Compound  Symmetry  Case  Theory  Remark  Result
HfZr₃O₈  Pm, #6  -  DFT-r2SCAN  -  strong-absorption onset (α = 10 μm⁻¹) 5.159 eV; reflectivity R(λ = 589 nm) 17.17 %; refractive index at 589 nm 2.415; absorption index k at 589 nm 0.000; refractive index at 193 nm 3.238; absorption index k at 193 nm 1.005
Zn₅Se₂Te₃ (100)  Imm2, #44  8.3 Å thick  DFT-r2SCAN  -  CBM depth below vacuum 3.3 eV
orthorhombic CdP₂  -  Cu(P) center (site 1 of 2), site fraction 1/16  DFT-r2SCAN  -  unit-cell parameter a 9.980 Å; cell parameter along the b axis 5.341 Å; c 5.276 Å; mean dopant–neighbour distance over the 2 closest atoms 2.161 Å; change in average atomic volume 0.146 %
ZrPd₁₄In  P4/mmm, #123  In(Pd)⁰ center (site 3 of 5), 32 atoms per supercell  MS-PBEl  -  electronic density of states near the Fermi level (within about 0.4 eV) 0.951 states/eV per atom
SrO₃ (100)  Aea2, #41  11.7 Å thick  HSE12  -  CBM depth below vacuum 0.7 eV
AuGaS₂ (010)  Cc, #9  16.8 Å thick  DFT-HSE06  -  calculated direct band gap 2.582 eV
BaSrSb₂H₂  P1, #1  -  DFT-PBEsol  -  V/N 26 Å^3/atom
BaSrZn₂  P4/mmm, #123  Sr(Ba)⁰ center, 32-atom cell, chemical potentials of the pure elements  DFT-PBEsol  -  formation energy 0.0 eV
Ir₄Cu (101)  I4/m, #87  12.8 Å thick  SCAN+rVV10  doubtful: it includes the strain energy of another functional's geometry  surface energy γ 3.4 J/m²
AuAg  Pmma  (001) surface, 10.0 Å film  AM05  -  calculated energy gap 0.0 eV
Zr3GeO8  I-42m  Ag substituting for Ge, 1 in 4  DFT-r2SCAN  -  cell spin magnetic moment 1 μB; largest on-site spin moment 0.489 μB
Cd₈SSe₃Te₄  P3m1, #156  As(Se) center (site 2 of 3), site fraction 1/9  DFT-r2SCAN  -  ΔE_sub 2.0 eV
MgTiO3  P-1  (100) surface, 10.0 Å film  DFT-r2SCAN  -  CBM depth below vacuum 1.8 eV
CuGePSe  R3m, #160  As(Se) center, site fraction 1/13  DFT-r2SCAN  -  ΔE_sub 1.0 eV
Th₂S₂SeH₂  R-3m, #166  two-dimensional crystal, 1 ML  optB86b-vdW  doubtful: it includes the strain energy of another functional's geometry  formation enthalpy -1.5 eV per atom
AuCu3In  C2/c  Ag substituting for In, 1 in 6  DFT-PBEsol  -  ΔE_sub 0.4 eV
TaMoSe₄  Pmma, #51  two-dimensional crystal, N = 2 layers  rVV10  -  cleavage energy Ecl 0.5 J/m²
Y2NiAl4Si2  I4/mmm  (101) surface, 8.0 Å film  DFT-r2SCAN  -  WF 4.0 eV
Hf₂NbAl  Cmcm, #63  -  r2SCAN+SOC  -  electronic density of states near the Fermi level (within about 0.2 eV) 0.756 states/eV per atom
Mg₄CuGa  C2/c, #15  -  DFT (LDA)  doubtful: it includes the strain energy of another functional's geometry  formation enthalpy -0.1 eV per atom
Pb₄CdTe₅  -  (100) slab, t_film ≈ 8 Å, surface ∥ parent {322}_cubic  WC  -  ionization energy 4.5 eV
Rb₂TeO₂F₄  C2/m, #12  -  GW (G₀W₀@r2SCAN)  -  calculated direct band gap 7.015 eV
SrGeF₆ (11-20)  R-3m, #166  10.7 Å thick  optB88-vdW  -  surface energy γ 0.5 J/m²
K₃NiO₂  P4₂/mnm, #136  Oᵢ⁰ center, 24-atom cell, chemical potentials of the pure elements  DFT-r2SCAN  -  formation energy -2.2 eV